| Crystal | Symmetry | Method | Result |
|---|---|---|---|
| La5PtTe4 | I4/mmm | r²SCAN+rVV10 | per-atom electron population of the occupied Te(5s) states 1.6; DOS-weighted average of E − EF over occupied Te 5s states -12.05 eV; per-atom electron population of the occupied Te(5p) states 4.4; DOS-weighted average of E − EF over occupied Te 5p states -3.78 eV |
| NaInOSe | No. 26 | r2SCAN | per-atom electron population of the occupied Se(4p) states 4.7; band center ε_4p − E_VBM of occupied Se states -1.06 eV |